PBE+D3(BJ) run on rhombohedral BiSbSe3 (space group R3m, rhombohedral), free-standing 2D crystal, 3 ML (remark: doubtful) finished: E_vac − E_VBM = 5.36 eV
HSE06@PBE run on tetragonal ZrSiO4 (zirconium orthosilicate) (space group I-4m2, tetragonal), (100) surface plane, 5.6 Å thick film finished: E_vac − E_VBM = 7.12 eV
PBE run on Ge3Si (space group P63mc), (10-10) surface, 7.0 Å film, hydrogen-capped finished: E_vac − E_VBM = 4.60 eV
HSE06@PBE run on orthorhombic SnO (stannous oxide) (space group Pbcm, orthorhombic), free-standing 2D crystal, 2 ML finished: E_vac − E_VBM = 5.63 eV [observed: SnO (P4/nmm): ionisation energy 4.65 eV (film, p-type, measured in air, photoelectron spectroscopy in air)]
HSE06@PBE run on orthorhombic ordered Sn0.5Ge0.5Se (space group Pmc2_1, orthorhombic), free-standing 2D crystal, 1 monolayer (remark: doubtful) finished: E_vac − E_VBM = 4.94 eV
PBE run on orthorhombic ordered Zr0.5Ti0.5O2 (space group Pmma, orthorhombic), (100) surface plane, 5.8 Å thick film finished: E_vac − E_VBM = 6.38 eV
PBEsol run on rhombohedral In2Ga2AlAs5 (space group R3m, rhombohedral), (11-20) surface plane, 6.2 Å thick film finished: E_vac − E_VBM = 5.06 eV
r²SCAN+D3(BJ) run on chalcopyrite copper gallium selenide (space group I-42d, tetragonal), (110) surface plane, 6.0 Å thick film finished: E_vac − E_VBM = 5.47 eV